Computed values

We ran BEEF-vdW on BaFeCoP$_2$ (space group F222, orthorhombic) and found that its DOS near E$_F$ (about ±0.4 eV) is 0.568 states/eV per atom. We ran vdW-DF3-opt1 on ZrSnPt$_3$Se$_{10}$ (space group P3m1, trigonal) and found that its DOS near E$_F$ (about ±0.4 eV) is 0.198 states/eV per atom.